Compound; Case; Functional; new Pt–Si bond length in the first product [angstrom]; Mayer bond order of the first product's new platinum–silicon bond; Hirshfeld charge of Pt in the first product [e]; Newly formed Si–C bond distance in product 2 [angstrom]; Mayer bond order (MBO) of the newly formed Si–C bond in the second product; Charge on the silicon centre in the second product by Hirshfeld partitioning [e]
gas-phase silylation Pt(CH3)2(cod) + Si2H6 → Pt(SiH3)(CH3)(cod) + SiH3CH3; cod: 1,5-cyclooctadiene; ωB97X-D3(BJ); 2.31; 0.96; 0.25; 1.87; 1.10; 0.31